SnGe$_3$C$_2$ [P3m1], +0.8% biaxial strain parallel to (0001) by HSE06 → theoretical E$_{gap}$ 0.00 eV
TiMoGe$_2$Si$_2$ [Amm2], -1% uniaxial strain parallel to [001] by r2SCAN → longest Si–X distance (X = first-shell neighbor) 2.714 Å, average Poisson strain 0.235 %
Ti2HfGa5 [I4mm] by HSE06 → theoretical E$_{gap}$ 0.00 eV
BaAlGaSe4 [Ama2], +3% uniaxial strain along [001], other dimensions held by PBEsol → minimum optical phonon frequency ω$_{min}$ at the Γ point (imaginary modes negative) 35.87 cm⁻¹, average high-frequency dielectric constant 5.781, orientationally averaged refractive index in the long-wavelength limit 2.404
K4H3Br [Pmmm] by PET-MAD-S 1.6 (machine-learned potential) → formation energy from the elements -0.70 eV/atom
NiAuSn2 [P-3m1] by r2SCAN+rVV10 → formation energy from the elements -0.22 eV/atom
MgCd2Se3 [Cmc21] by WC → theoretical E$_{gap}$ 1.36 eV
Ca$_6$SnO$_8$ [Fm$\bar{3}$m], at 4.5 GPa by rigid-ion Morse (force field) → V/N 13.8 Å³/atom
Ta2NbAsSb2 [Amm2] by PBEsol → Debye temperature derived from elastic moduli 346.0 K
MgZnGeO$_4$ [Imma] by SevenNet-l3i5 (machine-learned potential) → G$_{VRH}$ 75.57 GPa, polycrystalline Young's modulus (Hill) 196.1 GPa, highest Γ-point phonon frequency of the simulation cell 701.0 cm⁻¹, energy of mixing ΔE$_{mix}$ (reference states: Mg$_2$GeO$_4$ and Zn$_2$GeO$_4$, both in space group Fd$\bar{3}$m) -2.303 meV/atom, polycrystalline Poisson's ratio ν (Hill average) 0.297, v$_L$ (polycrystal) 7.196 km s⁻¹
LiMgZrAu [F$\bar{4}$3m] by r2SCAN → lattice parameter a 6.575 Å, calculated density 7.464 g/cm3, ⟨d$_{NN}$⟩ 2.847 Å
magnesium dibromide (MgBr$_2$) [P6$_3$mc] by rev-vdW-DF2 (remark: without LO-TO splitting) → top zone-centre optical mode 332 cm⁻¹